DFT results

compound & space group & system & theory & remark & result \\
\hline
W₄Mo₅ & I4/mmm & - & r²SCAN & - & density of states within about 0.4 eV of the Fermi level 0.544 states/eV per atom \\
CdHg2STe2 & Imm2 & (100) surface, 4.5 Å film & rev-vdW-DF2 & doubtful: it includes the strain energy of another functional's geometry & surface energy 0.26 J/m² \\
Sb₄CuNiC₂S₄ & Cm & - & PET-OMat-S (machine-learned potential) & - & shear modulus (Hill average) 18.97 GPa; Young's modulus (Hill average) 51.61 GPa; highest zone-centre vibration of the computed cell 398.4 cm⁻¹; Poisson's ratio (Hill average) 0.360; longitudinal speed of sound in a polycrystal 3.964 km/s; transverse speed of sound in a polycrystal 1.851 km/s \\
Pd₅CuSe₈ & I-4m2 & V_Se (q = 0) (next to 1 Cu and 3 Pd), 28-atom simulation cell & PBEsol & - & density of states within about 0.4 eV of the Fermi level 0.486 states/eV per atom \\
BaMgO₂ & P3₁21 & V_Ba (q = 0), 36-atom simulation cell & WC & - & net spin moment of the cell 2 μB; largest spin moment on one atom 0.270 μB \\
Ta₃B₂ & P4/mbm & Ta-site vanadium (12-fold site), site fraction 1/18 & rMS-RPBEl & doubtful: it includes the strain energy of another functional's geometry & substitution energy -0.28 eV \\
KRhTe2 & P-3m1 & Ir substituting for Rh, 1 in 9 & r²SCAN & - & substitution energy 0.40 eV \\
TaIrSi & Pnma & Ti substituting for Ta, 1 in 8 & PBEsol & - & substitution energy -0.61 eV \\
MoAl & P4/nmm & - & PET-OMAD-S (machine-learned potential) & - & volume 15.0 Å³ per atom \\
K2RuBr6 & Fm-3m & - & HSE06 & - & largest spin moment on one atom 1.669 μB \\
Ta₃Nb₄Mn & P4/mmm & (110) surface plane, 11.3 Å slab & HSE06 & - & calculated band gap 0.00 eV \\
TiTaNbRh & F-43m & (110) surface, 6.7 Å film & r²SCAN & - & work function 4.43 eV \\